* dissociation of adsorbed Ta(CH₃)₂(NH₃)Cl₂ to adsorbed Ta(CH₃)(NH₃)Cl₂ and CH₃ on N-terminated ε-TaN(10-11): harmonic transition-state theory on RPBE//rev-vdW-DF2 decadic logarithm of the forward rate coefficient in s⁻¹ at 200 °C 7.0, decadic logarithm of the forward rate coefficient in s⁻¹ at 300 °C 7.9, decadic logarithm of the forward rate coefficient in s⁻¹ at 400 °C 8.6, log10 kb (s⁻¹ per site, unit coverages) at 300 °C 2.5
* surface reaction CH₃CH₂I_ads → CH₃CHI_ads + H_ads on single-crystal Rh(111): harmonic transition-state theory on RPBE//rev-vdW-DF2 (remark: only an estimate, as no saddle converged; further bonds break past the saddle) decadic logarithm of the forward rate coefficient in s⁻¹ at 200 °C -3.0, decadic logarithm of the forward rate coefficient in s⁻¹ at 300 °C -0.1, decadic logarithm of the forward rate coefficient in s⁻¹ at 400 °C 1.9, reactive sticking coefficient at 300 °C (log10) -14.0
* surface reaction CH₃CH₂CH₂_ads → CH₃CH₂CH_ads + H_ads on single-crystal Ir(111): harmonic transition-state theory on rev-vdW-DF2 (remark: this method missed its lab check on barriers) decadic logarithm of the forward rate coefficient in s⁻¹ at 200 °C 10.9, decadic logarithm of the forward rate coefficient in s⁻¹ at 300 °C 11.3, decadic logarithm of the forward rate coefficient in s⁻¹ at 400 °C 11.5, log10 kb (s⁻¹ per site, unit coverages) at 300 °C 8.5
* reaction Sc(MeCp)2* + H* → Sc(MeCp)* + MeCpH* on Al/Sc-terminated Al3Sc(111), MeCpH: 1-methylcyclopentadiene: harmonic transition-state theory on r²SCAN+rVV10//rev-vdW-DF2 (remark: the same calculation in rev-vdW-DF2 missed its lab check on barriers; the surface itself rearranges; only an estimate, as no saddle converged) log10 of the forward rate coefficient in s⁻¹ per surface site at 200 °C, for unit coverages of the reactants -4.9, log10 of the forward rate coefficient in s⁻¹ per surface site at 300 °C, for unit coverages of the reactants -1.9, log10 of the forward rate coefficient in s⁻¹ per surface site at 400 °C, for unit coverages of the reactants 0.2, log10 kb (s⁻¹ per site, unit coverages) at 300 °C 4.7
* AlCl₃ + CuI → AlCl₃I + Cu reaction with all species adsorbed on Al-terminated θ-CuAl₂(001): harmonic transition-state theory on optB88-vdW//rev-vdW-DF2 (remark: the same calculation in rev-vdW-DF2 missed its lab check on barriers) log10 of the forward rate coefficient in s⁻¹ per surface site at 200 °C, for unit coverages of the reactants 3.8, log10 of the forward rate coefficient in s⁻¹ per surface site at 300 °C, for unit coverages of the reactants 5.3, log10 of the forward rate coefficient in s⁻¹ per surface site at 400 °C, for unit coverages of the reactants 6.3
* CH₃C(CH₂)NH₂* → CH₃C(CH)NH₂* + H* on the Si-terminated CoSi₂(111) surface: harmonic transition-state theory on optB88-vdW//rev-vdW-DF2 (remark: the same calculation in rev-vdW-DF2 missed its lab check on barriers) decadic logarithm of the forward rate coefficient in s⁻¹ at 200 °C 6.4, decadic logarithm of the forward rate coefficient in s⁻¹ at 300 °C 7.6, decadic logarithm of the forward rate coefficient in s⁻¹ at 400 °C 8.4, log10 kb (s⁻¹ per site, unit coverages) at 300 °C 6.5, reactive sticking coefficient at 300 °C (log10) -0.3
* surface reaction NH₃_ads + O_ads → NH₂_ads + OH_ads on Si-terminated tetragonal MoSi₂(112): harmonic transition-state theory on r²SCAN+rVV10//rev-vdW-DF2 (remark: the same calculation in rev-vdW-DF2 missed its lab check on barriers; the surface itself rearranges; the barrier may be too low, as DFT didn't follow the whole path; a lower minimum lies just before the saddle) log10 of the forward rate coefficient in s⁻¹ per surface site at 200 °C, for unit coverages of the reactants 11.0, log10 of the forward rate coefficient in s⁻¹ per surface site at 300 °C, for unit coverages of the reactants 11.2, log10 of the forward rate coefficient in s⁻¹ per surface site at 400 °C, for unit coverages of the reactants 11.3
* reaction RuF* + H* → Ru* + HF* on Al-terminated RuAl(100): harmonic transition-state theory on r²SCAN+rVV10//rev-vdW-DF2 (remark: the same calculation in rev-vdW-DF2 missed its lab check on barriers; an earlier saddle may be higher) log10 of the forward rate coefficient in s⁻¹ per surface site at 200 °C, for unit coverages of the reactants 0.1, log10 of the forward rate coefficient in s⁻¹ per surface site at 300 °C, for unit coverages of the reactants 2.3, log10 of the forward rate coefficient in s⁻¹ per surface site at 400 °C, for unit coverages of the reactants 3.8, log10 kb (s⁻¹ per site, unit coverages) at 300 °C 11.2